Crystal & System & Functional & Remark & Result \\
\hline
reaction Ir(C2H4)2(acac)* → Ir(C2H4)2* + acac* on Ir(111) precovered with 5.6 CO per nm² & 1.61 nm² cell, acac: acetylacetonate & harmonic transition-state theory on RPBE//rev-vdW-DF2 & DFT didn't follow the whole path; may be too fast, as any rise to the separated fragments isn't counted; the reactant is unbound in this method, so this means little & log10 of the rate constant of the forward reaction in s⁻¹ at 200 °C 6.8; log10 of the rate constant of the forward reaction in s⁻¹ at 300 °C 7.9; log10 of the rate constant of the forward reaction in s⁻¹ at 400 °C 8.7 \\
decomposition of surface-bound HCOOH to surface-bound COOH and H on Ru(0001) with 5.9 coadsorbed Cl atoms per nm² & 1.02 nm² cell & harmonic transition-state theory on rev-vdW-DF2 & this method missed its lab check on clean surfaces' barriers & log10 of the rate constant of the forward reaction in s⁻¹ at 200 °C 4.9; log10 of the rate constant of the forward reaction in s⁻¹ at 300 °C 6.2; log10 of the rate constant of the forward reaction in s⁻¹ at 400 °C 7.1; log10 of the reverse reaction rate per site in s⁻¹ at unit coverages and 300 °C 3.5 \\
Langmuir-Hinshelwood step hfac* + HCOOH* → Hhfac* + HCOO* on Rh(100) & Hhfac: hexafluoroacetylacetone (enol), hfac: hexafluoroacetylacetonate & harmonic transition-state theory on r²SCAN+rVV10//rev-vdW-DF2 & the same calculation in rev-vdW-DF2 missed its lab check on barriers; a lower minimum lies just before the saddle & log10 of the site-normalized forward rate constant in s⁻¹ at unit coverages, 200 °C 13.0; log10 of the site-normalized forward rate constant in s⁻¹ at unit coverages, 300 °C 13.1; log10 of the site-normalized forward rate constant in s⁻¹ at unit coverages, 400 °C 13.1 \\
N$_2$H$_4$* → NH$_2$NH* + H* on EtCp-precovered Mo(110) (2.3 EtCp/nm²) & 1.75 nm² cell & harmonic transition-state theory on rev-vdW-DF2 & this method missed its lab check on clean surfaces' barriers & log10 of the rate constant of the forward reaction in s⁻¹ at 200 °C 9.4; log10 of the rate constant of the forward reaction in s⁻¹ at 300 °C 10.0; log10 of the rate constant of the forward reaction in s⁻¹ at 400 °C 10.5; log10 of the reverse reaction rate per site in s⁻¹ at unit coverages and 300 °C -2.0 \\